DFT results

Crystal; Case; Functional; Remark; Core-level Ru 3d5/2 binding energy (from the Fermi level, calibrated to one measured line) [eV]; Core-level Ru 3d5/2 binding-energy shift (relative to the substrate's own line) [eV]
Ru(0001) with a quarter monolayer of atomic oxygen adsorbed at hcp hollows in a (2×2) arrangement; "surface Ru atom (bonded to 9 Ru, and to C and Al of the adsorbate; 1.1 Å below the adsorbate-free surface's top heavy atom) beside reacted AlMe3 (split into C2H6Al (on O and Ru) and CH3 (on Ru)), coverage 0.99 per nm²"; PBEsol ΔSCF on r2SCAN+rVV10 geometries; "its lab check passed, but had no case like this; other products may be lower"; 279.72; -0.27